First-principles data

cadmium mercury zinc sulfide CdHgZn2S4 in #160, uniaxial ε_[11-20] = -4.5%, ε_⊥ = 0; hybrid DFT (HSE06); calculated band-gap energy 1.6 eV
SrHg2O3 in Immm; HSE03; calculated band-gap energy 0.0 eV
Rb3AuSeS in R3c, on the lattice of K3AuSeS; hybrid DFT (HSE06); calculated band-gap energy 3.4 eV
barium lutetium oxide Ba2Lu2O5 in #123, at p = 12 GPa; vdW-DF-cx; calculated band-gap energy 1.7 eV
RbHgScF6 in P312, -1.2% uniaxial strain along [11-20]; hybrid DFT (HSE06); calculated band-gap energy 5.4 eV
Mg5Y in Cmmm, +2.4% shear strain between [001] and [100]; HSE12s; calculated band-gap energy 0.0 eV
Zn2Pb2STe2Se in #6; hybrid DFT (HSE06); calculated band-gap energy 1.2 eV
YTiNbIr2 in I-4m2; r²SCAN+D3(BJ)-ATM; calculated band-gap energy 0.0 eV
h-magnesium monoxide, at p = 8 GPa; hybrid DFT (HSE06); calculated band-gap energy 5.4 eV; vs measured: MgO (Fm-3m) at ambient pressure: band gap = 7.8 eV (direct)
CNH6F in R3m, +0.5% biaxial strain in the (0001) plane; HSE06+D3; calculated band-gap energy 8.0 eV
LaCu2Ga2 intermetallic in #139; hybrid DFT (HSE06); calculated band-gap energy 0.0 eV
Al2Ge4O11 in #2, constrained to the Al2Si4O11 lattice; LDA+U; calculated band-gap energy 1.8 eV